DFT results

| Formula | Space group | Case | Functional | Calculated band gap [eV] | experiment |
|---|---|---|---|---|---|
| Ge5Se4Te | C2/m | at 0.5 GPa | DFT-LDA | 0.00 | - |
| 2H-SiC | P63mc | - | GW (G₀W₀@PBE) | 3.08 | band gap 3.2 eV (2H) |
| cubic Ga$_{2}$LiPd | Fm$\bar{3}$m | +2.4% biaxial (001) strain at constant perpendicular cell length | DFT (PBE) | 0.00 | - |
| hexagonal C$_{5}$Mo$_{2}$TaW$_{2}$ | P$\bar{6}$m2 | P$\bar{6}$m2 site ordering, fraction of unlike pairs = 7% | DFT (PBEsol) | 0.00 | - |